DFT results

| Compound | System | Theory | Remark | Quadrupole coupling C_Q of ²H [MHz] | Field-gradient asymmetry η |
|---|---|---|---|---|---|
| In-Ga-Zn oxide (amorphous, 1:3:2 metal atomic ratio) | H atom (of a hydroxyl; nearest O at 0.970 and 1.96 Å; its O has Zn at 2.05 Å (which has 4 O), Zn at 2.15 Å (4 O), In at 2.30 Å (5 O)) at interstitial H (charge -1; as a hydroxyl; nearest metals Zn at 2.6 Å, Zn at 2.7 Å, Ga at 2.7 Å, In at 2.8 Å and Ga at 2.9 Å) | HSE06 on r2SCAN geometries | such values missed their lab check, which had only other elements; a learned potential made the glass; metals trap two of the electrons, and in HSE06 such forms are almost never as stable as charge +1 | 0.281 | 0.06 |